DFT results

Compound & Space group & Case & Functional & Remark & Result \\
\hline
copper(I) aluminate & Pna2$_1$ & - & DFT (r2SCAN) & - & modulus of rigidity (Hill average) 44.27 GPa; Young's modulus (Voigt–Reuss–Hill average) 118.2 GPa; ν$_{VRH}$ 0.335; v$_L$ (polycrystal) 6.202 km s⁻¹; speed of sound (shear waves, polycrystal) 3.091 km s⁻¹ \\
Ca$_2$MgNP & P4/mmm & - & r²SCAN0+SOC & - & volume per atom 18 Å³/atom \\
Co$_2$NiSi$_3$P$_6$ & C2 & biaxially strained by -2.4% in the (010) plane & DFT-PBEsol & - & lowest ω$_{opt}$(Γ) (< 0 if imaginary) 53.41 cm⁻¹ \\
GaAsO$_3$ & R3m & - & hybrid DFT (HSE06) & - & calculated bandgap 4.3 eV \\
Cd$_2$HgSe$_3$ & P$\bar{4}$m2 & - & DFT (r2SCAN) & - & density 6.304 g/cm^3; avg. NN distance r$_{NN}$ 2.659 angstrom; unit cell dimension a 4.353 angstrom; lattice parameter c 18.41 angstrom; average Se-site bond length (4 nearest neighbors) 2.663 angstrom \\
Cs2Mg4Se3S & Amm2 & - & DFT (r2SCAN) & - & formation enthalpy -1.1 eV/atom \\
calcium selenogallate & P$\bar{4}$2m & - & DFT-PBEsol & doubtful & ε$_s$ 9 \\
Ba$_2$AuCuAl$_6$ & R$\bar{3}$m & - & hybrid DFT (HSE06) & - & DOS within ~0.2 eV of E$_F$ 0.289 states/eV per atom \\
MgCdSeS & P1 & - & HISS & - & volume per atom 25 Å³/atom \\
ScGa4AlSb6 & P3m1 & - & vdW-DF2 & - & formation enthalpy -0.3 eV/atom \\
Al$_3$P$_2$Sb & Imm2 & - & DFT-PBEsol & doubtful & average high-frequency dielectric constant 9.791; long-wavelength index of refraction (isotropic average) 3.129 \\
ordered Rb$_{0.5}$Li$_{0.5}$Cl & P4/nmm & - & r²SCAN+D3(BJ) & - & lowest ω$_{opt}$(Γ) (< 0 if imaginary) 41.37 cm⁻¹; average high-frequency dielectric constant 2.475; long-wavelength index of refraction (isotropic average) 1.573; extraordinary minus ordinary refractive index -0.015 \\
K$_2$HfF$_4$BrCl & Cm & - & r²SCAN+SOC & doubtful & hole effective mass (harmonic mean over directions) 5.516 m₀ \\
Ag$_2$CdGeTe$_2$Se$_2$ & C2 & biaxially strained by +1.5% in the (100) plane & TASK & - & calculated min. direct gap 0.649 eV \\
Au$_2$AgIn$_2$Sn & P$\bar{4}$m2 & biaxially strained by -1.5% in the (001) plane & PET-OMAD-S (machine-learned potential) & - & strain energy per atom 1.433 meV atom⁻¹; mean in-plane stress σ$_∥$ (positive = tensile) -0.655 GPa \\
AlGa$_5$N$_6$ & R3 & - & PET-OMAD-S (machine-learned potential) & - & modulus of rigidity (Hill average) 103.3 GPa; Young's modulus (Voigt–Reuss–Hill average) 261.3 GPa; elastic modulus C$_{11}$ 335.7 GPa; elastic modulus C$_{12}$ 130.4 GPa; elastic modulus C$_{13}$ 90.53 GPa; elastic modulus C$_{33}$ 369.7 GPa \\